Calculated properties

crystal, space group, system, method, remark, result
gaseous Cu(acac)⁻, -, "doublet, anion of: (acetylacetonato)copper", ωB97X-D3(BJ), -, ZPE correction 3.029 eV
an In vacancy near the interface of amorphous Al2O3 on amorphous In3GaZn2O8, -, 2.3 Å into the amorphous In3GaZn2O8 from interface 1, HISS, one site in one model; the defect moves or rebonds away from this site; the same calculation in HSE06 missed its lab check, "E(+1/0) − E_V, with E_V of amorphous In3GaZn2O8 1.69 eV"
clean InP(001)-2×4 with mixed dimers, -, "neutral Te atom on P's site, 2.77 nm² cell", r²SCAN+rVV10, -, Bader charge of the Te atom (in the top atomic layer) -0.62 e; Bader charge of the Te atom (in the third atomic layer) -0.71 e; Bader charge of the Te atom (in the fifth atomic layer) -0.68 e; Bader charge of the Te atom (in the seventh atomic layer) -0.68 e
gaseous SiH3(OAc), -, name: (acetato)silane, ωB97M-V//ωB97X-D3(BJ), the ion is at best metastable, C 2p weight in the excess-electron MO of the relaxed anion 46 %; O 2p weight in the excess-electron MO of the relaxed anion 27 %; H 1s weight in the excess-electron MO of the relaxed anion 9 %; C 2s weight in the excess-electron MO of the relaxed anion 7 %; Si 3p weight in the excess-electron MO of the relaxed anion 4 %; contribution from outside the free atoms' occupied shells to the extra electron's orbital in the optimised anion 6 %
gas-phase reaction Al(SiH3)3⁻ → Al(SiH3)2⁻ + SiH3, -, -, ωB97M-V//ωB97X-D3(BJ), not checked against measurements, dissociation energy D_0 2.42 eV
the reaction PF3* → PF2* + F* on Si-terminated CoSi2(111), -, -, RPBE//rev-vdW-DF2, not checked against measurements, Δ_rE for separately adsorbed species 0.09 eV
InGaZnO4, P2/m, "N on O's site, Ga and Zn ordered in rows, charge +4, C1 symmetry, local vibrational mode: the 3rd highest of 3 found about its light atoms, mostly of atoms other than the defect's N", r2SCAN meta-GGA, "its lab check passed, but had no case like this; further local modes may be missing", mode frequency (harmonic) 753 cm^-1; harmonic vibrational frequency with the defect's ¹⁴N replaced by ¹⁵N 751 cm^-1
rutile TiO2 with 4 In for Ti and 4 Sb for Ti in 8 formula units, -, "lowest arrangement found, stress-free, space group P-421m, the ideal rutile cell's axes a ≤ b", DFT-LDA, "the same calculation in r2SCAN+rVV10 missed its lab check; the gap is narrow, which makes responses unsure; undoped rutile TiO2 comes out much too soft", fractional soft-mode contribution to ε_ion along a 0.13; soft-mode share of the b-axis lattice permittivity 0.13; c-axis soft-mode contribution normalized to the c-axis ionic dielectric constant 0.14
gaseous WHCl3, -, -, ωB97M-V//PBE0-D3(BJ), -, spin multiplicity 2S+1 of the electronic ground state 3
bare Ru(0001), -, "reaction [CH3O3S]* + HfCp(NMe2)3 → NMe2* + [CH3O3S]Hf(C5H5)(NMe2)2* (HfCp(NMe2)3 = (cyclopentadienyl)tris(dimethylamido)hafnium) at a full inhibitor layer of methanesulfonic acid (bound by MeSO3H → CH3SO3* + ½ H2; 5.7 per nm²), less one molecule per cell,, 1.57 nm² cell, gas at 10 Pa", transition-state theory on rev-vdW-DF2//r²SCAN+rVV10, "not checked against measurements; from a constrained structure, not a true saddle; the final products' energy is unknown; with estimated vibrations", "lg(r_net / s⁻¹) per site, competing pathways excluded, T = 150 °C -36.9; lg(r_net / s⁻¹) per site, competing pathways excluded, T = 250 °C -31.2; lg(r_net / s⁻¹) per site, competing pathways excluded, T = 350 °C -27.3"
"H2(a) → 2 H(a), CoSi(100), Co/Si termination", -, -, optB88-vdW//rev-vdW-DF2, the same calculation in rev-vdW-DF2 missed its lab check, activation barrier relative to the adsorbed reactant 0.46 eV; TS energy vs. gas-phase reactant -0.12 eV
4H-silicon carbide, "P63mc, no. 186", "hydrogen–chlorine defect pair (H_i–Cl_C), 4H polytype, charge -1, spin 1/2, on the hexagonal site of C, about C1 symmetry, nucleus: Si with 4 C at 1.88 to 1.89 Å, 2.65 Å from the atom with the most spin", r²SCAN on HSE06 geometries, the isotropic part lacks core polarization, isotropic hyperfine interaction with the ²⁹Si nucleus -28.4 MHz; A_dip(²⁹Si) (A∥ = A_iso + 2A_dip) -1.07 MHz
the reaction CH3CHCH* → CH2CHCH* + H* on Si-terminated tetragonal MoSi2(112), -, -, harmonic transition-state theory on r²SCAN+rVV10//rev-vdW-DF2, the same calculation in rev-vdW-DF2 missed its lab check on barriers, "log10 of the forward rate constant in s⁻¹ at 200 °C 6.1; log10 of the forward rate constant in s⁻¹ at 300 °C 7.0; log10 of the forward rate constant in s⁻¹ at 400 °C 7.7; log10 of the reverse rate coefficient in s⁻¹ per surface site at 300 °C, for unit coverages of the reacting species 3.8"
TaP, I41md, "free-standing 1.24 nm diameter [110] nanowire, 36 atoms per repeat, as Ta18P18", r2SCAN meta-GGA, partly reconstructed from the ideal cut, "electronic density of states at the Fermi energy, N(E_F) 0.414 states/(eV atom)"
nickel monosilicide (NiSi), "Pnma, no. 62", "freestanding 0.77 nm thick membrane with (100) surface orientation, made, 12 atomic planes, both surfaces ending in Si 0.87 Å above the adjacent Ni plane as cut, ordered H overlayer adsorbed on the upper surface at a coverage of 5.4 atoms nm⁻²", r2SCAN meta-GGA, -, z(H) − z(highest film atom) -0.22 Å; d_min(H_ads–Ni) 1.65 Å
gaseous SnH3Me, -, name: trihydrido(methyl)tin, ωB97M-V//ωB97X-D3(BJ), the ion is at best metastable, H 1s weight in the excess-electron MO of the relaxed anion 42 %; Sn 5p weight in the excess-electron MO of the relaxed anion 35 %; Sn 5s weight in the excess-electron MO of the relaxed anion 15 %; contribution from outside the free atoms' occupied shells to the extra electron's orbital in the optimised anion 8 %; r_rms of the extra electron's orbital in the relaxed anion 2.3 Å